{"formula": "aminated monoclinic HfO2(001), with 3.8 bridging NH2 and 3.8 bridging OH per nm²", "case": "O atom (bonded to H and C; donating an H bond to O) of intact adsorbed hexafluoroacetylacetone (enol), coverage 0.95 per nm²", "xc": "r2SCAN+rVV10", "remark": "the surface is metastable, as it has a lower form; at best metastable, as a reacted form is lower; a bond of the surface opens", "bond length O-H [Å]": 1.00, "bond length O-C [Å]": 1.34, "hydrogen-bond length from H to its acceptor (donated to O) [Å]": 1.67, "height above the adsorbate-free surface's top heavy atom [Å]": 2.5}